crystal	symmetry	system	method	remark	result	measured
ZnAl₂Se₃Te	P1	neutral vacant Al site (Vac_Al) (site 2 of 2), 35-atom cell, from the pure elements	HSE06	-	formation enthalpy 4.72 eV	-
PtGaGe	F4̄3m	(110) slab, 4.2 Å film	HSE12s+SOC	-	calculated band gap 0.00 eV	-
HfTi3Cr3N7	R3m	-	PBEsol+DMFT	-	largest local d moment surviving at long times in the paramagnet 2.227 μB; maximum instantaneous local moment of a d shell 2.656 μB	-
BaTiO₃	C222₁	Sc on the Ti site (Sc_Ti) (site 2 of 2), 1 in 6	DD-r2SCANH	doubtful	calculated widest band gap in the vicinity of the Fermi level 1.971 eV	BaTiO3 (P4mm): band gap 3.1 eV (undoped, approximate)
Ce2Pd2Pb	P4/mbm	-	r2SCAN+SOC	-	calculated band gap 0.00 eV	-
SrLa₄Te₅	I4/mmm	(100) slab, 6.8 Å film	HSEsol	doubtful: it includes the strain energy of another functional's geometry	specific surface energy 0.76 J/m²	-
Nb2VSe4	C2/m	(010) surface, 8.6 Å film	r²SCAN	not the ground state	specific surface energy 1.02 J/m²	-
SrS3	Aea2	(010) surface, 16.1 Å film	PBEsol	-	electron affinity 3.83 eV	-